Calculated properties

With PBE, we obtain for YAuSi (P6₃mc) a net moment of 0.00 μB/atom.
Calculations on (S₄Br₂)(BBr₃)₂ (P1) with r2SCAN+D4 yield a net moment of 0.00 μB/atom.
Calculations on Ca₃AsN (Pm3̄m) with PBEsol yield a net moment of 0.00 μB/atom.
With r2SCANh, we obtain for CsNaMoO₄ (Pna2₁) a net moment of 0.00 μB/atom.
With r2SCAN+D4, we obtain for N2S3Cl2 (P21) a net moment of 0.00 μB/atom.
With PBE0, we obtain for Sr₆Lu₁₇AgO₃₂ (Pm) a net moment of 0.00 μB/atom.
With HSEsol, we obtain for cesium hexafluorohafnate (P3̄m1) a net moment of 0.00 μB/atom.
Calculations on BaCaGe (Pnma) with HSE06 yield a net moment of 0.00 μB/atom.
With HSEsol, we obtain for YInSe₂ (Amm2) a net moment of 0.00 μB/atom.
Calculations on NaCrF3 perovskite (P-1) with r2SCAN+U (remark: the magnetic order is undecided) yield a net moment of 0.80 μB/atom.
With HSE06, we obtain for Cs2AgCuCl6 (I4/mmm) a net moment of 0.00 μB/atom.
Calculations on HfWRe (Imma) with r2SCAN yield a net moment of 0.00 μB/atom.
Calculations on NaSrLuCl₆ (R3) with PBE yield a net moment of 0.00 μB/atom.
With r2SCAN, we obtain for TiFeRuAl (P4/nmm) a net moment of 0.00 μB/atom.
Calculations on Ruddlesden-Popper Sr₂HfO₄ with PBE0 yield a net moment of 0.00 μB/atom.
With r2SCAN+rVV10, we obtain for Mn₂Tl₁₅S₃ (R3̄m) a net moment of 0.00 μB/atom.